Compound	System	Functional	Remark	Vertical level above valence band of GaAs (charge 0 to -1) [eV]	Relaxation energy after the vertical transition (charge 0 to -1) [eV]	Mass-weighted displacement ΔQ between the charge states (0/-1) [amu^½ Å]
interstitial H near the interface of HfO2 on Ga-terminated GaAs(001)	0.1 Å into the GaAs from interface 2, the lower cation-terminated (001) face of GaAs against HfO2, bonded to 1 O at charge +1, bonded to 1 Ga + 1 Hf at charge -1	HSE06 hybrid DFT	one site in one model; a metastable level; the H stays a proton, with its electrons on the stack's own atoms; this method missed its lab check; includes rebonding	1.53	0.62	10.8